| crystal | case | theory | remark | result |
|---|---|---|---|---|
| a-Si₃N₄ with F and NH after structural rearrangement | one impact of a neutral 15 eV Ar atom, incident along the normal, on a line that passes 1.77 Å from H 0.7 Å above the top and 1.30 Å from N at the top, slab at 0 K, depths below the host's highest atom, negative above it | r2SCAN molecular dynamics | one trajectory, not a mean; a learned potential made the glass | gain in potential energy (at 55.3 fs) 8.02 eV; gain in potential energy (at 76.3 fs) 7.30 eV; gain in potential energy (at 118.3 fs) 7.18 eV; gain in potential energy (at 137.8 fs) 7.11 eV; gain in potential energy (at 157.3 fs) 6.66 eV; gain in potential energy (at 196.3 fs) 5.69 eV |
| clean Si(100)-p(2×2) (buckled dimers) + 13.5 F/nm² | one impact of a neutral 25 eV Xe atom, incident along the normal, on a line that passes 0.72 Å from F 1.0 Å above the top and 1.81 Å from Si 0.2 Å below the top, slab at 0 K, depths below the host's highest atom, negative above it | r2SCAN molecular dynamics | the total energy wasn't well conserved; one trajectory, not a mean | gain in potential energy (at 1.3 fs) -0.01 eV; gain in potential energy (at 11.6 fs) 0.08 eV; gain in potential energy (at 22.4 fs) 0.94 eV; gain in potential energy (at 33.6 fs) 4.16 eV; gain in potential energy (at 38.6 fs) 5.29 eV; gain in potential energy (at 47.7 fs) 5.06 eV |
| O-modified Al(110) (6.7 O nm⁻² added to the bare surface) | recoil ejection of Al from the surface, kick along the outward normal to the Al atom, which has 7 Al-Al and 4 Al-O bonds to the surface and lies 1.75 Å below the highest atom, 0.90 nm² cell at 0 K, one trajectory after a recoil of 8.683 eV | r2SCAN molecular dynamics | - | gain in potential energy (at 67.09 fs) 6.03 eV; gain in potential energy (at 84.18 fs) 6.47 eV; gain in potential energy (at 99.18 fs) 6.84 eV |
| bare cubic TaN(100) | recoil ejection of Ta from the surface, kick along the outward normal to the Ta atom, which has 5 Ta-N bonds to the surface and lies 0.35 Å below the highest atom, 0.77 nm² cell at 0 K, one trajectory after a recoil of 9.477 eV | r2SCAN molecular dynamics | - | gain in potential energy (at 204.48 fs) 8.48 eV; gain in potential energy (at 269.04 fs) 8.47 eV |